DFT results

r2SCAN meta-GGA predicts that Sr2ZnSi2O7 (space group P-421m) has a maximum TSM electromechanical coupling k² of 0.1 %, a highest transverse thin-film piezoelectric coefficient e_31,f of 0.10 C m⁻² and a largest energy harvesting figure of merit e_31,f²/ε of 0.2 GPa.

r²SCAN+U and HSE06 gives NiCoP2O7 (space group C2) a maximum TSM electromechanical coupling k² of 7.4 %, a highest transverse thin-film piezoelectric coefficient e_31,f of 1.03 C m⁻² and a largest energy harvesting figure of merit e_31,f²/ε of 9.7 GPa.

r2SCAN meta-GGA predicts that O₁₂Sb₅Sm₃ (space group I4̄3m) has a maximum TSM electromechanical coupling k² of 1.1 %, a highest transverse thin-film piezoelectric coefficient e_31,f of 0.31 C m⁻² and a largest energy harvesting figure of merit e_31,f²/ε of 0.58 GPa.

r²SCAN+rVV10 and r²SCAN gives AlBa₂LaS₅ (space group Cmc2₁) a maximum TSM electromechanical coupling k² of 1.0 %, a highest transverse thin-film piezoelectric coefficient e_31,f of 0.23 C m⁻² and a largest energy harvesting figure of merit e_31,f²/ε of 0.57 GPa.

r2SCAN meta-GGA gives GeSi₃ (space group P4̄m2) a maximum TSM electromechanical coupling k² of 0.0 %, a highest transverse thin-film piezoelectric coefficient e_31,f of 0.02 C m⁻² and a largest energy harvesting figure of merit e_31,f²/ε of 0 GPa.

r²SCAN+rVV10 and r²SCAN gives Al₂MgSe₂Te₂ (space group C2) a maximum TSM electromechanical coupling k² of 1.2 %, a highest transverse thin-film piezoelectric coefficient e_31,f of 0.24 C m⁻² and a largest energy harvesting figure of merit e_31,f²/ε of 0.81 GPa.

r²SCAN+rVV10 and r²SCAN predicts that Ag₂CdSSiTe₃ (space group Cm) has a maximum TSM electromechanical coupling k² of 1.7 %, a highest transverse thin-film piezoelectric coefficient e_31,f of 0.24 C m⁻² and a largest energy harvesting figure of merit e_31,f²/ε of 0.6 GPa.

r²SCAN+rVV10 and r²SCAN gives Ga4Se3S (space group P63mc) a maximum TSM electromechanical coupling k² of 0.0 %, a highest transverse thin-film piezoelectric coefficient e_31,f of 0.01 C m⁻² and a largest energy harvesting figure of merit e_31,f²/ε of 0 GPa.

r²SCAN+U and HSE06 gives AsMnO₈Y₂ (space group I4̄m2) a maximum TSM electromechanical coupling k² of 0.5 %, a highest transverse thin-film piezoelectric coefficient e_31,f of 0.50 C m⁻² and a largest energy harvesting figure of merit e_31,f²/ε of 2.0 GPa.

r²SCAN+rVV10 and r²SCAN gives Al₂GaSb₃ (space group Cc) a maximum TSM electromechanical coupling k² of 0.3 %, a highest transverse thin-film piezoelectric coefficient e_31,f of 0.13 C m⁻² and a largest energy harvesting figure of merit e_31,f²/ε of 0.1 GPa.

r2SCAN meta-GGA gives GeO₆Sc₂Zn (space group R3) a maximum TSM electromechanical coupling k² of 4.3 %, a highest transverse thin-film piezoelectric coefficient e_31,f of 0.95 C m⁻² and a largest energy harvesting figure of merit e_31,f²/ε of 4.9 GPa.

r2SCAN meta-GGA gives Ba₂Ga₂O₇Si (space group P2₁) a maximum TSM electromechanical coupling k² of 0.6 %, a highest transverse thin-film piezoelectric coefficient e_31,f of 0.18 C m⁻² and a largest energy harvesting figure of merit e_31,f²/ε of 0.41 GPa.